Within PBEsol, CuMgSTe (space group Cc) (remark: doubtful: the cell and its end members may not have kept one structure) is found to have an excess enthalpy over a mechanical mixture of I-42d Cu₂STe and I-42d Mg₂STe of 81.41 meV atom⁻¹.